Calculated properties

1. HfSiO4 glass, reaction Si-O + H2O → Si-OH + H-O of one molecule with one Si-O bond, for one representative 1.62 Å Si–O bond, attacked Si coordinated by 4 O, leaving O by 2 Si, Si–O–Si angle 140°: transition-state theory on r2SCAN+rVV10 (remark: not checked against measurements; a learned potential made the glass; other bonds change too; the search is unsure in glasses with a metal; the highest of 2 saddles; rough, as the saddle's unstable mode wasn't resolved; no tunnelling or back reaction) log10 per-bond rate (s⁻¹, equilibrated with 1 bar of gas, 400 °C) -8.5, log10 per-bond rate (s⁻¹, equilibrated with 1 bar of gas, 900 °C) -2.3
2. Si44N62H26 supercell representing amorphous SiN:H with 20 at% H, reaction Si-N + CH3OH → Si-OCH3 + H-N of one molecule with one Si-N bond, single typical site: bond length 1.76 Å, Si under attack with 4 N neighbors, departing N with 3 Si neighbors and angles to the bond of 120° and 122°: transition-state theory on r2SCAN+rVV10 (remark: not checked against measurements; the glass is a bond-switching model; other bonds change too; may be several orders of magnitude too high; the highest of 2 saddles; rough, as the saddle's unstable mode wasn't resolved; the attacked bond doesn't fully break; includes a lasting rearrangement of the glass; a higher saddle may lie on the way; no tunnelling or back reaction) log10 per-bond rate (s⁻¹, equilibrated with 1 bar of gas, 25 °C) -53.5
3. PSG with a cation fraction P/(P + Si) of 1/9 (model Si32P4O74), reaction P-O + NH3 → P-NH2 + H-O of one molecule with one P-O bond, one site chosen for a low-lying TS, d(P–O) = 1.58 Å, ∠P–O–P = 132°, 4 O on the attacked P, 2 P on the leaving O: transition-state theory on r2SCAN+rVV10 (remark: not checked against measurements; the glass is a bond-switching model; other bonds change too; may be several orders of magnitude too high; rough, as the saddle's unstable mode wasn't resolved; no tunnelling or back reaction) log10 per-bond rate (s⁻¹, equilibrated with 1 bar of gas, 25 °C) -20.8
4. amorphous La2Si2O7, reaction Si-O + H2O → Si-OH + H-O of one molecule with one Si-O bond, at one 1.59 Å bond picked for a low transition state, with the attacked Si bonded to 4 O, and the leaving O to 1 Si and 2 La at angles of 105° and 141° to the bond: transition-state theory on r2SCAN+rVV10 (remark: not checked against measurements; a learned potential made the glass; other bonds change too; may be several orders of magnitude too high; the search is unsure in glasses with a metal; rough, as the saddle's unstable mode wasn't resolved; the attacked bond doesn't fully break; a higher saddle may lie on the way; no tunnelling or back reaction) log10 per-bond rate (s⁻¹, equilibrated with 1 bar of gas, 25 °C) 0.0
5. a-Si:H with 10 at.% H (H12Si108 model), reaction Si-Si + HF → Si-F + H-Si of one molecule with one Si-Si bond, at one representative 2.36 Å bond, attacked Si coordinated to 4 Si, leaving Si coordinated to 4 Si at 88°, 102° and 111° to that bond: transition-state theory on r2SCAN+rVV10 (remark: not checked against measurements; a learned potential made the glass; some cells of the glass have a lower form; may be several orders of magnitude too high; the highest of 2 saddles; no tunnelling or back reaction) log10 per-bond rate (s⁻¹, equilibrated with 1 bar of gas, 25 °C) -19.0
6. amorphous TiO2, reaction Ti-O + H2 → Ti-H + H-O of one molecule with one Ti-O bond, at one 1.87 Å bond picked for a low transition state, with the attacked Ti bonded to 5 O, and the leaving O to 3 Ti at angles of 101° and 124° to the bond: transition-state theory on r2SCAN+rVV10 (remark: not checked against measurements; a learned potential made the glass; other bonds change too; the search is unsure in glasses with a metal; reducing the cations instead may be far more favourable; the attacked bond doesn't fully break; no tunnelling or back reaction) log10 per-bond rate (s⁻¹, equilibrated with 1 bar of gas, 400 °C) -2.4, log10 per-bond rate (s⁻¹, equilibrated with 1 bar of gas, 900 °C) 1.4
7. SiBCN glass (H atomic fraction 8%, model stoichiometry Si28B24N54C8H10), reaction Si-C + H2 → Si-H + H-C of one molecule with one Si-C bond, at one Si–C bond (1.82 Å) chosen for its low-lying transition state, where the attacked Si has 3 N and 1 C neighbors and the leaving C has 1 B and 2 Si, at 106° and 133° to the bond: transition-state theory on r2SCAN+rVV10 (remark: not checked against measurements; the glass is a bond-switching model; other bonds change too; this glass's gap and easiest reactions may be those of defects; may be several orders of magnitude too high; the attacked bond doesn't fully break; counted from a lower form of the glass; no tunnelling or back reaction) log10 per-bond rate (s⁻¹, equilibrated with 1 bar of gas, 25 °C) -16.2
8. amorphous Ta2O5, reaction Ta-O + NH3 → Ta-NH2 + H-O of one molecule with one Ta-O bond, at one 2.04 Å bond picked for a low transition state, with the attacked Ta bonded to 6 O, and the leaving O to 2 Ta at an angle of 159° to the bond: transition-state theory on r2SCAN+rVV10 (remark: not checked against measurements; a learned potential made the glass; other bonds change too; may be several orders of magnitude too high; the search is unsure in glasses with a metal; rough, as the saddle's unstable mode wasn't resolved; the attacked bond doesn't fully break; includes a lasting rearrangement of the glass; a higher saddle may lie on the way; no tunnelling or back reaction) log10 per-bond rate (s⁻¹, equilibrated with 1 bar of gas, 25 °C) 2.3
9. amorphous Si2N2O, reaction Si-N + NH3 → Si-NH2 + H-N of one molecule with one Si-N bond, at one 1.75 Å bond picked as typical, with the attacked Si bonded to 4 N, and the leaving N to 3 Si at angles of 90° and 151° to the bond: transition-state theory on r2SCAN+rVV10 (remark: not checked against measurements; a learned potential made the glass; other bonds change too; the highest of 2 saddles; leaves out any barrier to the bond's final parting; no tunnelling or back reaction) log10 per-bond rate (s⁻¹, equilibrated with 1 bar of gas, 400 °C) -17.9, log10 per-bond rate (s⁻¹, equilibrated with 1 bar of gas, 900 °C) -8.3
10. Na2Si2O5 glass, reaction Na-O + H2O → Na-OH + H-O of one molecule with one Na-O bond, one representative site: d(Na–O) = 2.2 Å, attacked Na neighbors 6 O, leaving O neighbors 1 Si + 3 Na, ∠Na–O–X = 93°, 103°, 124° from this bond: transition-state theory on r2SCAN+rVV10 (remark: not checked against measurements; a learned potential made the glass; other bonds change too; may be several orders of magnitude too high; the search is unsure in glasses with a metal; the attacked bond doesn't fully break; no tunnelling or back reaction) log10 per-bond rate (s⁻¹, equilibrated with 1 bar of gas, 25 °C) -6.8
11. amorphous Al2SiO5, reaction Al-O + H2O → Al-OH + H-O of one molecule with one Al-O bond, at one 1.81 Å bond picked as typical, with the attacked Al bonded to 4 O, and the leaving O to 3 Al at angles of 110° and 115° to the bond: transition-state theory on r2SCAN+rVV10 (remark: not checked against measurements; a learned potential made the glass; other bonds change too; may be several orders of magnitude too high; the search is unsure in glasses with a metal; the attacked bond doesn't fully break; no tunnelling or back reaction) log10 per-bond rate (s⁻¹, equilibrated with 1 bar of gas, 25 °C) -22.9
12. Si4O5N2 glass, reaction Si-O + NH3 → Si-NH2 + H-O of one molecule with one Si-O bond, attack at Si bearing 3 O and 1 N, leaving O 2-fold coordinated by Si with a 91° bond angle, one 1.67 Å bond chosen for low TS and product energies: transition-state theory on r2SCAN+rVV10 (remark: not checked against measurements; a learned potential made the glass; other bonds change too; may be several orders of magnitude too high; the highest of 2 saddles; no tunnelling or back reaction) log10 per-bond rate (s⁻¹, equilibrated with 1 bar of gas, 25 °C) -1.1
13. ZrSiO4 glass, reaction Zr-O + H2O → Zr-OH + H-O of one molecule with one Zr-O bond, single typical site: bond length 2.12 Å, Zr under attack with 7 O neighbors, departing O with 3 Zr neighbors and angles to the bond of 109° and 132°: transition-state theory on r2SCAN+rVV10 (remark: not checked against measurements; a learned potential made the glass; other bonds change too; may be several orders of magnitude too high; the search is unsure in glasses with a metal; rough, as the saddle's unstable mode wasn't resolved; the attacked bond doesn't fully break; includes a lasting rearrangement of the glass; no tunnelling or back reaction) log10 per-bond rate (s⁻¹, equilibrated with 1 bar of gas, 25 °C) -26.2
14. CaMgSi2O6 glass, reaction Si-O + H2O → Si-OH + H-O of one molecule with one Si-O bond, at a 1.59 Å scissile bond chosen as representative, where the attacked silicon has 4 O ligands and the leaving oxygen binds 1 Si and 2 Ca at 129° and 130° to the bond: transition-state theory on r2SCAN+rVV10 (remark: not checked against measurements; a learned potential made the glass; other bonds change too; may be several orders of magnitude too high; the search is unsure in glasses with a metal; the highest of 2 saddles; the attacked bond doesn't fully break; a higher saddle may lie on the way; no tunnelling or back reaction) log10 per-bond rate (s⁻¹, equilibrated with 1 bar of gas, 25 °C) -15.6
15. BPSG (Si28B6P4O75 model, Si:B:P = 14:3:2), reaction Si-O + NH3 → Si-NH2 + H-O of one molecule with one Si-O bond, for one representative 1.61 Å Si–O bond, attacked Si coordinated by 4 O, leaving O by 2 Si, Si–O–Si angle 150°: transition-state theory on r2SCAN+rVV10 (remark: not checked against measurements; the glass is a bond-switching model; other bonds change too; may be several orders of magnitude too high; no tunnelling or back reaction) log10 per-bond rate (s⁻¹, equilibrated with 1 bar of gas, 25 °C) -26.3
16. Hf2Si2O5N2 glass, reaction Hf-N + H2O → Hf-OH + H-N of one molecule with one Hf-N bond, at one 2.08 Å bond picked for a low transition state and for a low product, with the attacked Hf bonded to 3 N and 2 O, and the leaving N to 1 Si and 2 Hf at angles of 97° and 117° to the bond: transition-state theory on r2SCAN+rVV10 (remark: not checked against measurements; a learned potential made the glass; other bonds change too; the search is unsure in glasses with a metal; the attacked bond doesn't fully break; no tunnelling or back reaction) log10 per-bond rate (s⁻¹, equilibrated with 1 bar of gas, 400 °C) 10.2, log10 per-bond rate (s⁻¹, equilibrated with 1 bar of gas, 900 °C) 7.9